| Compound | Space group | Method | ΔHf [eV atom⁻¹] |
|---|---|---|---|
| monoclinic strontium lanthanum uranium arsenide (Sr3La2UAs6) | C2/m | r2SCAN+rVV10 | -1.44 |
| YNiIr2B | P4/mmm | r2SCAN meta-GGA | -0.66 |
| orthorhombic rhodium tin antimonide (Rh8SnSb2) | Immm | r2SCAN meta-GGA | -0.26 |
| triclinic lithium silver nickel fluoride (Li2AgNiF6) | P1 | r2SCAN+U | -2.33 |
| monoclinic Rb2LiBO3 | C2 | r2SCAN meta-GGA | -2.19 |
| PdRhTe3 | Cmc21 | r2SCAN meta-GGA | -0.41 |
| triclinic C6H13Cl2CoN5O4 | P-1 | r2SCAN+rVV10 | -0.49 |
| orthorhombic rubidium silver magnesium sulfide (RbAgMgS2) | Cmme | r2SCAN+rVV10 | -1.16 |
| tetragonal La-Mn compound LaMn12 | I-4m2 | r2SCAN meta-GGA | 0.01 |
| tetragonal scandium cobalt gallium silicide (Sc2Co5GaSi2) | P4/mbm | r2SCAN meta-GGA | -0.43 |
| C16H11NO2 | P-1 | r2SCAN+rVV10 | -0.07 |
| monoclinic thallium yttrium actinium selenide (Tl3YAc2Se6) | C2/m | r2SCAN+rVV10 | -1.62 |
| orthorhombic Cs2PoS2 | Cmc2_1 | r2SCAN+rVV10 | -1.01 |
| monoclinic cesium cerium tin sulfide (CsCeSnS4) | P2_1/m | r2SCAN+rVV10 | -1.46 |
| ThCr2Si2-type NdCo2P2 | - | r2SCAN meta-GGA | -0.99 |
| monoclinic tantalum niobium carbide (TaNb5C6) | C2/m | r2SCAN meta-GGA | -0.65 |